Computed values

Crystal, Symmetry, Functional, Result
La3RhPd2, Cmmm, DFT-r2SCAN, small-sphere absorption in water over the 400–700 nm range 17 μm²/μm³; small-sphere absorption in water over the 700–1350 nm range 7.1 μm²/μm³
Fe5Te4, C2/m, DFT-r2SCAN, largest sphere-integrated spin magnetic moment 2.96 Bohr magnetons
MgPt14Ti, No. 123, DFT-r2SCAN, main component Vzz of the EFG tensor at Mg -0.27 ×10²¹ V/m²; asymmetry parameter η of the Mg EFG tensor 0.00; absolute value of eQV_zz/h at the magnesium nucleus 1.30 MHz; highest-frequency Mg NQR line 0.389 MHz; main component Vzz of the EFG tensor at Ti -1.60 ×10²¹ V/m²; asymmetry parameter η of the Ti EFG tensor 0.00
MnSn3, No. 64, DFT-r2SCAN, average Bader volume of Mn 14.2 Å3; average Bader volume of Sn 27.4 Å3
AlAu6Pd, No. 38, DFT-r2SCAN, calculated band-gap energy (incl. SOC) 0.00 eV
Na3S6Tl2U, No. 12, DFT-r2SCAN, enthalpy of formation -1.10 eV atom⁻¹
Sr3AuIn3, C2/m, DFT-r2SCAN, "plasma frequency 2.77 eV; rms Fermi velocity ⟨v_F²⟩^(1/2) 3.74 ×10⁵ m/s; ρ0λ product 27.9 ×10⁻¹⁶ Ω m²; smallest principal plasma frequency 1.49 eV; ωp,max 4.15 eV; ρλ product along the best axis 13.1 ×10⁻¹⁶ Ω m²"
Bi4Te5Se, C2/m, r2SCAN+rVV10, average Bader volume of Bi 26.8 Å3; average Bader volume of Te 42.4 Å3; average Bader volume of Se 30.9 Å3